Simulation summary

compound; space group; case; theory; remark; result
reactant complex of the gas-phase oxygen transfer Ir(acac)(CO) + N2O → IrO(acac)(CO) + N2; -; "singlet; acac: acetylacetonate"; PBE0-D3(BJ)//ωB97X-D3(BJ); "not checked against measurements; strong spin-orbit coupling is left out"; enthalpy relative to the separated reactants at 298 K -101.6 kJ mol⁻¹
clean Cu(111) surface; -; "reaction [C4H10O3P]* + Ru(dmbd)(CO)3 → [C4H10O3P]Ru(dmbd)(CO)2* + CO (Ru(dmbd)(CO)3 = tricarbonyl(2,3-dimethylbutadiene)ruthenium) at a full inhibitor layer of butylphosphonic acid (bound by BuPO3H2 → PC4H10O3* + ½ H2; 5.4 per nm²), less one molecule per cell,, in-plane cell area 1.48 nm², pressure of the gas 10 Pa"; transition-state theory on r²SCAN+rVV10; "not checked against measurements; from a constrained structure, not a true saddle; the reference layer relaxed to a lower form; with estimated vibrations"; "log₁₀ of the Arrhenius prefactor for the surface reaction starting from the adsorbed state, in s⁻¹, at 250 °C 11.1; log10 k_fwd (k_fwd in s⁻¹, adsorbed reactant) at 250 °C -22.8"
dried non-crystalline SiO₂ with strained, surface-exposed Si and free OH at an areal density of 1.4 nm⁻²; -; "C atom (bonded to 3 H and N; C-N 1.50 Å) of intact adsorbed Hf(NEtMe)4, adsorbate coverage of 0.69 per nm²"; r²SCAN+rVV10; "one small patch, and a learned potential made the glass; the surface is metastable, as it has a lower form; at best metastable, as a reacted form is lower"; "length of the C–H bond 1.09 Å; z coordinate relative to the highest non-hydrogen atom of the slab without adsorbate 1.1 Å"
gas-phase dissociative ionization e⁻ + AlMe(OAc) → Al(OAc)⁺ + CH3 + 2 e⁻; -; -; CCSD(T)//ωB97X-D3(BJ); not checked against measurements; thermodynamic threshold energy at 0 K 9.79 eV
cubic IrAl; Pm-3m; point defect Ni_Ir; DFT-PBEsol; it's magnetic in only some functionals; m_loc(Ni defect), sign relative to the total moment of the cell 0.00 Bohr magnetons
dissociative ionization of gaseous WO₂Br into WOBr + O⁺ + 2 e⁻ by electron impact; -; -; B2GP-PLYP-D3(BJ)//ωB97X-D3(BJ); not checked against measurements; thermodynamic threshold energy at 0 K 20.96 eV
the aqueous reaction B(NH2)2(NHB(OH)(NH2)) + H2O → B(NH2)3 + B(OH)2(NH2); -; undissociated molecules at 1 mol/L in pure water, no explicit solvent; DLPNO-CCSD(T)/CBS//B3LYP-D4 plus ωB97M-V/SMD solvation; checked against only a few measurements; Gibbs free energy of reaction at 25 °C -36.8 kJ mol⁻¹
Al_Zr in the TiN(001)–m-ZrO₂(010)–TiN(001) capacitor stack; -; d = 2.4 Å from the electrode's outermost plane, interface 1, 1 N + 6 O coordination, 9.2×10¹³ cm^-2; DFT-HSE06; one site in one model; "Bader electrons gained by the electrode from the defect -0.32; aluminum Bader charge 2.59 e"
Cl-covered Si(110); -; "reaction H2(g) + Cl* → H* + HCl(g) (exchange with a surface group; the two bonds swap partners) at a surface Si atom, 1.25 nm² cell"; ωB97M-V//r²SCAN+rVV10; "not checked against measurements; includes the strain of a crowded layer"; "E_ads before reaction (negative = bound) -0.05 eV; energy of the separated products relative to the separated reactants 0.30 eV; reaction energy ΔE, separated reactants → adsorbed products (before desorption) 0.08 eV; energy cost of desorbing the gaseous product from the surface 0.22 eV"
monoclinic indium gallium zinc oxide (InGaZnO₄); P2/m; point defect S_O, cation-ordered structure, O site coordinated by 2 Ga + 2 Zn, average distance 1.99 Å, total magnetic moment 1 μB for q = +3 and 0 μB for q = +2, metastable configuration for q = +3; HISS; "one charge is never the lowest (negative U); an unsure charge correction; such values missed their lab check"; "relaxation energy in charge state +3, from the equilibrium geometry of charge state +2 1.00 eV; Huang–Rhys S of the final charge state +3 after a vertical transition at the geometry of charge state +2 40; ħΩ (charge +3, +3/+2 configuration coordinate) 20 meV; relaxation energy in charge state +2, from the equilibrium geometry of charge state +3 1.15 eV; Huang–Rhys S of the final charge state +2 after a vertical transition at the geometry of charge state +3 49; ħΩ (charge +2, +3/+2 configuration coordinate) 20 meV"
interstitial H in amorphous In-Zn oxide (In:Zn = 2:1); -; 168-atom sample no. 8; HSE06 (relaxed in HSE06); "a learned potential made the glass; the activation energy is too high, to judge by measurements; corrected for the glass's own relaxation"; long-range migration enthalpy Em from the ground-state site, q = +1 1.34 eV
tetragonal BaAl₂Ge₂; I4/mmm; relaxed using the r2SCAN functional; r²SCAN + Boltzmann transport with a constant mean free path; this method missed its lab check; "apparent carrier density 1/(e·abs(⟨RH⟩)) at 295 K 0.508 ×10²² cm⁻³; Hall mobility per nm of mean free path at 295 K 2.27 cm²/(V s)"
zinc monoselenide (ZnSe); -; nearest-neighbor Hᵢ–Hᵢ pair, most stable configuration of each charge state; DFT-r2SCAN; not checked against measurements; "minimum principal component of the elastic dipole tensor for q = 0 (positive = expansive) 2.4 eV; intermediate principal elastic dipole component, charge 0 (sign convention: positive = expansive) 2.9 eV; largest principal value of the elastic dipole tensor in charge state 0 (positive for lattice expansion) 2.9 eV"
amorphous HfO2 with 6.7 OH per nm²; -; "reaction HfCl4 → HfCl3* + Cl* at a full inhibitor layer of butylamine (bound by BuNH2 + OH* → C4H10N* + H2O; 4.2 per nm²), 1.19 nm² cell"; rev-vdW-DF2//r²SCAN+rVV10; "not checked against measurements; from a constrained structure, not a true saddle; one patch of a glass that a learned potential made; other bonds change too"; "transition-state energy relative to the separated reactants -1.39 eV; inhibitor-induced shift in transition-state energy (inhibited minus uninhibited surface, each at its best site) 0.37 eV"
non-crystalline Ta₂O₅ with 4.7 surface OH groups per square nanometer; -; reaction Hf(NEtMe)4 → Hf(NEtMe)3* + NEtMe* (Hf(NEtMe)4 = tetrakis(ethylmethylamido)hafnium), A = 1.27 nm² per cell; ωB97M-V//r²SCAN+rVV10; "r2SCAN+rVV10 missed its lab check on barriers; one patch of a glass that a learned potential made; other bonds change too; the slab has a lower form"; transition-state energy relative to the separated reactants -1.49 eV
wurtzite GaN; P63mc; P on N's site next to interstitial H, charge -1; DFT-r2SCAN; -; "q_Bader(Ga) for one atom 0.3 Å from the defect center 1.46 e; q_Bader(N) for one atom 2.0 Å from the defect center -1.60 e; ⟨q_Bader⟩ over 2 N atoms at 2.1 Å from the defect centre -1.61 e; ⟨q_Bader⟩ over 3 Ga atoms at 3.1 Å from the defect centre 1.62 e; ⟨q_Bader⟩ over 2 Ga atoms at 3.4 Å from the defect centre 1.42 e; q_Bader(Ga) for one atom 3.5 Å from the defect center 1.44 e"
HCO* on CH-precovered Ir(111), 5.8 CH nm⁻²; -; in-plane cell area 1.03 nm²; RPBE//rev-vdW-DF2; the same calculation in rev-vdW-DF2 missed its lab check on clean surfaces; "formation energy relative to CH₄(g), H₂O(g) and H₂(g) 2.22 eV; ΔΔE_ads vs. clean surface (positive = weaker binding) 0.44 eV"
bare Mo(110); -; "reaction [C6H5N]H* + SiH3(NiPr2) → [C6H5N]SiH3* + HNiPr2 (SiH3(NiPr2) = (diisopropylamino)silane) at a full inhibitor layer of aniline (bound by aniline → C6H6N* + ½ H2; 2.6 per nm²), 1.54 nm² cell"; rev-vdW-DF2//r²SCAN+rVV10; not checked against measurements; "final-state energy with products adsorbed, relative to reactants at infinite separation -0.42 eV; reaction energy between isolated reactants and isolated products 0.13 eV"
gas-phase reaction AlMe2(OAc) → AlMe2 + OAc; -; -; a collision-limit estimate on ωB97M-V//PBE0-D3(BJ); not checked against measurements; "log10 k∞ (s⁻¹), upper bound, 200 °C -46.4; log10 k∞ (s⁻¹), upper bound, 300 °C -34.9; log10 k∞ (s⁻¹), upper bound, 400 °C -26.8"
tetragonal ZrNi₂Si₂; I4/mmm; relaxed using the r2SCAN functional; LAK; -; average Fermi velocity 5.53 ×10⁵ m/s
Ruddlesden-Popper-type Sr₅Ti₄O₁₃; -; (001) film clamped to the lattice of SrMoO3, space group Cmc21; r²SCAN+rVV10; not checked against measurements; computed electronic band gap 2.38 eV
coincidence interface of Ir(111) with O-terminated α-quartz SiO2(0001); -; commensurate 13:4 interface supercell, rotated 13.9°, SiO₂ strained -0.4%/-0.4%; DFT-PBEsol; "the same calculation in r2SCAN missed its lab check; an idealized interface; the partner has distorted; the bare oxygen-rich face may have a lower form"; interfacial work of adhesion 3.38 J m⁻²
rutile TiO2 with 1 Mg for Ti and 1 O vacancy in 8 formula units; -; lowest arrangement found, (101) film clamped to the lattice of IrO2, space group P1, the ideal rutile cell's axes; r²SCAN+rVV10; "not checked against measurements; for one orientation of the dopants; undoped rutile TiO2 comes out much too soft; includes local shifts around the defects"; "average a-axis polar displacement of titanium atoms 0.000 Å; average Ti polar off-centering along b 0.002 Å; average Ti polar off-centering along c 0.089 Å; P_ion (formal charges) 14.5 μC cm⁻²"
N_O in amorphous In-Ga-Zn-O (In:Ga:Zn = 2:2:1); -; oxygen site, original nearest neighbors: Ga 1.89 Å, In 2.08 Å, In 2.09 Å; HSE06 (relaxed in HSE06); "a learned potential made the glass; not checked against measurements, and a related check on crystals missed; one site in one model"; "Ec − ε(+1/0) 0.05 eV; Ec − ε(0/-1) 1.20 eV; ε(+1/-1) − Ev 2.04 eV; ε(+1/0) − Ev 2.62 eV; ε(0/-1) − Ev 1.47 eV"